Formula	Space group	System	Method	Remark	Result
Sn2Zr3Ta3	Pmm2, orthorhombic	-	DFT-PBEsol	-	density of states within about 0.4 eV of the Fermi level 1.223 states/eV per atom
MgBaLi2P2O8	P-3, trigonal	-	MACE-MPA-0 (machine-learned potential)	-	formation energy -2.77 eV per atom
Pb6S5Se	P-3m1	(10-10) surface, 7.3 Å film	hybrid DFT (HSE06)	-	theoretical band gap 1.50 eV
Co3Fe	Pm-3m	neutral Fe-on-Co antisite, 32-atom cell, Fe-rich	DFT-PBEsol	-	formation energy 0.19 eV
MgAl2SiO6	P-3m1	-	HSE06+D3(BJ)	-	theoretical widest gap near the Fermi level 3.093 eV; theoretical gap between filled and empty levels 3.093 eV
FeB-type TiSi	-	As at the Si position (As_Si), site fraction 1/16	DFT-PBE	-	lattice constant a 6.535 Å; lattice constant b 3.660 Å; lattice constant c 5.012 Å; mean distance from the doped site to its 9 nearest neighbours 2.615 Å; change in volume per atom 0.421 %
RuGeO4	Cmmm, orthorhombic	-	SevenNet-l3i5 (machine-learned potential)	without LO-TO splitting	highest zone-center phonon 699 cm⁻¹
ZrHfO4	P2_1, monoclinic	-	DFT-PBEsol	-	lattice constant a 5.113 Å; lattice constant b 5.194 Å; lattice constant c 5.279 Å; density 8.018 g/cm³; mean distance to the nearest neighbour 2.078 Å; β of the conventional cell 99.58 °